DFT results

* Li2NiB3 (P21/m), no spin: r²SCAN density 2.99 g/cm³, cohesive energy 4.50 eV/atom, states at Fermi level 0.244 per eV per atom
* orthorhombic Fe₂F₇ (iron fluoride) (Imma, No. 74): PBE volume 16.0 Å³ per atom